Computed values

Formula & Space group & Case & Theory & Result \\
\hline
Pb$_3$CdSn$_2$Se$_6$ & Cmmm, orthorhombic & in the unit cell of Pb$_3$CdSn$_2$S$_6$ & r²SCAN & mean distance to the nearest neighbour 2.845 Å; mean distance from the Se site to its 6 nearest neighbours 2.927 Å \\
Ta$_2$PSbS$_2$ & Cm, monoclinic & under +2.25% shear between [010] and [100] & GGA-PBE & mean distance to the nearest neighbour 2.513 Å; shortest distance from Sb to its first shell of neighbours 2.593 Å; longest distance from Sb to its first shell of neighbours 3.351 Å \\